Computed values

When VRhPd2 (Cmcm) is calculated with r²SCAN, the theoretical band gap is 0.00 eV.
We ran r²SCAN on Cs2KOsO6 (Fmm2) (remark: the magnetic order is undecided) and found that its magnetic moment is 0.10 μB per atom.
We ran an optimally tuned hybrid (PBE-based, with a spin-orbit correction) on ordered LiSr0.5Ca0.5F3 (Cm) and found that its theoretical lowest direct band gap minus fundamental band gap from the optimally tuned hybrid is 0.00 eV.
We ran r²SCAN on NaLaNiWO6 (P21) and found that its volume per atom is 11.8 A^3/atom.
We ran r2SCAN+rVV10 on BiCdO2I (P4mm) and found that its magnetic moment is 0.00 μB per atom.
When Sc4AsP2 (I-42d) is calculated with r²SCAN, the ρ is 4.10 g/cm^3, the energy relative to competing phases is 54 meV/atom, the atomisation energy per atom is 5.10 eV per atom and the density of states at the Fermi energy is 0.90 per eV per atom.
We ran r2SCAN+U on YCrAc2O6 (P21/c) and found that its magnetic moment is 0.00 μB per atom.
When ordered Mg0.75Cd0.25Se (Amm2) is calculated with r2SCAN+rVV10, the ΔH_f is -1.23 eV per atom.
We ran r2SCAN+rVV10 on MgSnSe3 (P42/mnm) and found that its ρ is 4.25 g/cm^3, its energy relative to competing phases is 79 meV/atom and its atomisation energy per atom is 3.45 eV per atom.
When CsMo2Se2 (P-6m2) is calculated with r²SCAN, the ΔH_f is -0.83 eV per atom.
We ran r2SCAN+rVV10 on CsBiBr6 (R-3) and found that its ρ is 4.96 g/cm^3, its energy relative to competing phases is 146 meV/atom and its atomisation energy per atom is 2.35 eV per atom.
We ran r²SCAN on Cr2CoB2 (Immm) (no spin) and found that its ΔH_f is -0.25 eV per atom.